First-principles data

| Formula | Space group | Functional | Result | observed |
|---|---|---|---|---|
| rock-salt SrTe | - | the Bethe-Salpeter equation (on r2SCAN's bands) | BSE binding energy of the lowest singlet exciton 0.215 eV; E(S_1) − E(T_1) 58.9 meV; oscillator strength f of the lowest-energy bright exciton, maximized over light polarization 3.5 per nm³; total oscillator strength f_tot of the first bright exciton 3.54 per nm³; offset above S_1 of the lowest singlet exciton that is not optically dark 14 meV; splitting between the lowest singlet and the lowest bright exciton 14 meV | - |
| SrCe(PO4)2 | C2/m | the Bethe-Salpeter equation (on r2SCAN's bands) | BSE binding energy of the lowest singlet exciton 1.204 eV; E(S_1) − E(T_1) 49.4 meV; offset above S_1 of the lowest singlet exciton that is not optically dark 210 meV | - |
| SiO2 | I-42d | the Bethe-Salpeter equation (on r2SCAN's bands) | BSE binding energy of the lowest singlet exciton 1.374 eV; E(S_1) − E(T_1) 260.4 meV; offset above S_1 of the lowest singlet exciton that is not optically dark 856 meV; splitting between the lowest singlet and the lowest bright exciton 1231 meV | SiO2 (α-quartz, P3121): exciton binding energy 0.6 eV (single crystal, approximate, absorption edge minus first exciton peak) |
| Ruddlesden-Popper Ca4Ti3O10 | - | the Bethe-Salpeter equation (on r2SCAN's bands) | BSE binding energy of the lowest singlet exciton 0.435 eV | - |
| alpha-Si3N4 | - | the Bethe-Salpeter equation (on r2SCAN's bands) | BSE binding energy of the lowest singlet exciton 0.651 eV; E(S_1) − E(T_1) 133.0 meV; oscillator strength f of the lowest-energy bright exciton, maximized over light polarization 0.2 per nm³; total oscillator strength f_tot of the first bright exciton 0.14 per nm³; offset above S_1 of the lowest singlet exciton that is not optically dark 383 meV; splitting between the lowest singlet and the lowest bright exciton 451 meV | Si3N4 (γ, spinel, Fd-3m): exciton binding energy 0.65 eV (approximate) |
| BiTaO4 | Pbcn | the Bethe-Salpeter equation (on r2SCAN's bands) | BSE binding energy of the lowest singlet exciton 0.367 eV; E(S_1) − E(T_1) 36.5 meV; offset above S_1 of the lowest singlet exciton that is not optically dark 180 meV; splitting between the lowest singlet and the lowest bright exciton 180 meV | - |
| BiTa7O19 | P-6c2 | the Bethe-Salpeter equation (on r2SCAN's bands) | BSE binding energy of the lowest singlet exciton 0.503 eV; E(S_1) − E(T_1) 60.8 meV; oscillator strength f of the lowest-energy bright exciton, maximized over light polarization 0.4 per nm³; total oscillator strength f_tot of the first bright exciton 0.14 per nm³; offset above S_1 of the lowest singlet exciton that is not optically dark 67 meV; splitting between the lowest singlet and the lowest bright exciton 149 meV | - |
| In2TeO6 | P321 | the Bethe-Salpeter equation (on r2SCAN's bands) | BSE binding energy of the lowest singlet exciton 0.224 eV; offset above S_1 of the lowest singlet exciton that is not optically dark 76 meV | - |
| RbScP4O12 | C2/c | the Bethe-Salpeter equation (on r2SCAN's bands) | BSE binding energy of the lowest singlet exciton 1.666 eV; splitting between the lowest singlet and the lowest bright exciton 424 meV; offset above S_1 of the lowest singlet exciton that is not optically dark 0.000 meV; total oscillator strength f_tot of the first bright exciton 0.15 per nm³; oscillator strength f of the lowest-energy bright exciton, maximized over light polarization 0.45 per nm³; E(S_1) − E(T_1) 23.2 meV | - |
| Y3InO6 | R-3 | the Bethe-Salpeter equation (on r2SCAN's bands) | BSE binding energy of the lowest singlet exciton 0.425 eV; E(S_1) − E(T_1) 165.0 meV; oscillator strength f of the lowest-energy bright exciton, maximized over light polarization 2.2 per nm³; total oscillator strength f_tot of the first bright exciton 1.466 per nm³; offset above S_1 of the lowest singlet exciton that is not optically dark 77 meV; splitting between the lowest singlet and the lowest bright exciton 77 meV | - |
| K2TeO4 | P21/c | the Bethe-Salpeter equation (on r2SCAN's bands) | BSE binding energy of the lowest singlet exciton 1.381 eV; E(S_1) − E(T_1) 247.4 meV; offset above S_1 of the lowest singlet exciton that is not optically dark 8 meV; splitting between the lowest singlet and the lowest bright exciton 705 meV | - |
| Ag3Nb7O19 | P63/m | the Bethe-Salpeter equation (on r2SCAN's bands) | BSE binding energy of the lowest singlet exciton 0.225 eV; E(S_1) − E(T_1) 9.9 meV; offset above S_1 of the lowest singlet exciton that is not optically dark 0.000 meV; splitting between the lowest singlet and the lowest bright exciton 181 meV | - |